r²SCAN predicts that Ca2CuNiGe2 (P-4m2) has a resistivity from phonons at 300 K (in the basal plane) of 21.73 μΩ cm, a resistivity from phonons at 300 K (along c) of 104.4 μΩ cm, an electron-phonon coupling constant λ of 0.408 and an electrons' mean free path at 300 K of 5.545 nm. HSE06+BSE gives BiGaO3 (Cm) a refractive index at 589 nm with excitons of 2.393.